DFT results

r2SCAN on r2SCAN+rVV10 geometries predicts that a surface F atom (bonded to B of the adsorbate; 2.7 Å above the adsorbate-free surface's top heavy atom) beside reacted BCl3 (split into BCl2F (with F from the slab, with no bond to the surface) and Cl (on Si)) on Si(111), with one F on each top Si atom (coverage 0.87 per nm²) (remark: an idealized termination; other products may be lower) has a ground-state q<sub>Bader</sub>(F) of -0.82 e and a Bader charge of F with the core hole (hole charge included) of -0.01 e.
r²SCAN predicts that the bound F–vacancy pair, with the vacancy on the C site, in Ta<sub>2</sub>AlC in P6<sub>3</sub>/mmc (F adjacent to 3 Ta and 3 Al) has a net Bader charge of fluorine of -0.92 e and a fluorine atomic volume V from Bader partitioning of 8.8 Å3.
r2SCAN on r2SCAN+rVV10 geometries gives an F atom (bonded to Mo; accepting an H bond from O; one of 4 alike) of intact adsorbed MoF6 on hydroxylated hexagonal La2O3(0001), with 10.0 OH per nm² (coverage 0.83 per nm²) (remark: one of several forms of this termination; the surface is metastable, as it has a lower form; a bond of the surface opens; a little less sure, as it converged slowly) a Bader charge of F with the core hole (hole charge included) of 0.03 e and a gain in QTAIM electron population of the adsorbate due to the core hole (exaggerates the charge transfer) of 0.28.
r²SCAN gives an extra F atom in amorphous W2C (in one cell, at the most stable site, with nearby atoms W 2.22, W 2.22, W 2.31, W 2.49 Å away) (remark: a most stable site has a host atom moved to another place, and a lower one may have been missed; a learned potential made the glass) a QTAIM charge on F of -0.79 e, an approximate volume change per added F atom of 5.7 Å3 and a largest displacement magnitude among host atoms (on W) of 1.54 Å.
r2SCAN on r2SCAN+rVV10 geometries gives a surface F atom (bonded to Hf; 0.5 Å below the adsorbate-free surface's top heavy atom) beside intact adsorbed trisilylamine on fluorinated monoclinic HfO<sub>2</sub>(-111) surface (18.3 F/nm²) (θ = 0.76 nm⁻²) (remark: the surface is metastable, as it has a lower form; a bond of the surface opens) a ground-state q<sub>Bader</sub>(F) of -0.68 e and a Bader charge of F with the core hole (hole charge included) of 0.04 e.
r2SCAN on r2SCAN+rVV10 geometries predicts that a surface F atom (bonded to Al, and to Zr of the adsorbate; 0.1 Å below the adsorbate-free surface's top heavy atom; one of 2 alike) beside intact adsorbed ZrCl4 on AlN (0001) face with adsorbed fluorine (F/top-layer Al atomic ratio = 0.75) (θ = 1.00 nm⁻²) (remark: the slab has an unscreened polarization field; a bond of the surface opens) has a ground-state q<sub>Bader</sub>(F) of -0.84 e, a Bader charge of F with the core hole (hole charge included) of -0.06 e and a peak-to-peak variation of the initial-state fluorine 1s shift among like atoms of 0.06 eV.
r²SCAN predicts that F substituting for Se at the I2 intrinsic stacking fault on (0001) in cadmium selenide in P6<sub>3</sub>mc (charge state +1) has a Bader charge of F at the site nearest the fault plane of -0.80 e, a nearest-neighbor distance of F on the site nearest the fault plane of 2.377 Å, a QTAIM charge of F at a site remote from the fault of -0.80 e and a shortest bond length of F in the bulk-like region away from the fault of 2.373 Å.
r2SCAN on r2SCAN+rVV10 geometries gives a surface F atom (bonded to Al, and to Hf of the adsorbate; 0.1 Å below the adsorbate-free surface's top heavy atom; F-Al 1.75 Å, F-adsorbate Hf 2.12 Å) beside reacted HfCl4 (split into Cl3Hf (on F) and Cl (on Al)) on α-Al<sub>2</sub>O<sub>3</sub>(1-102) fluorinated to 8.2 terminal F plus 8.2 bridging F per nm² (θ = 0.82 nm⁻²) (remark: the surface is metastable, as it has a lower form; other products may be lower) a ground-state q<sub>Bader</sub>(F) of -0.81 e and a Bader charge of F with the core hole (hole charge included) of -0.02 e.